Calculated properties

α-cristobalite SiO2(101) with 4.9 single silanols per nm², band of the C-C stretch of CH bonded to two C and Hf (the lower in wavenumber of 2 such; one mode per cell) at the reacting site after the step O-H* + Hf(MeCp)2Me(OMe) → O-Hf(MeCp)Me(OMe)* + MeCpH, 1.6 nm² cell by DFT-PBEsol (remark: the product may have lower forms) → mean length of the stretching bonds 1.421 Å
a-InGaZnO4 surface at a coverage of 6.9 OH/nm², band of the Al-Cl stretch of Cl bonded to Al (one mode per cell) at the reacting site before the step O-H* + O-AlCl2* → (O)2AlCl* + HCl (earlier: AlCl3 monomer binds at O-H and loses Cl as HCl), 1.2 nm² supercell by DFT-PBEsol (remark: one small patch, and a learned potential made the glass; other bonds also changed, which the equation doesn't show) → mean length of the stretching bonds 2.103 Å
β-Si3N4(0001) surface terminated with 6.0 NH2 and 6.0 NH per nm², band of the antisymmetric N-H stretch of weakly hydrogen-bonded NH2 bonded to Si (5 modes per cell) at the reacting site before the step N-MoF5* + NH3 → N-MoF4(NH2)* + HF (earlier: MoF6 binds at N-H and loses F as HF; one surface proton had also moved), 1.5 nm² supercell by DFT-PBEsol → mean length of the stretching bonds 1.021 Å
Ru(0001) covered by a quarter monolayer of hcp-hollow O in a (2×2) structure, band of the C-H stretch of CH3 bonded to N (the highest in wavenumber of 3 such; 3 modes per cell) at the reacting site after the step Ti(NMe2)4 → Ti(NMe2)3* + NMe2*, 1.0 nm² supercell by r2SCAN+rVV10 (remark: the product may have lower forms) → mean length of the stretching bonds 1.099 Å, Cartesian force constant between the bond's two atoms (along the bond) 28.1 eV/Å²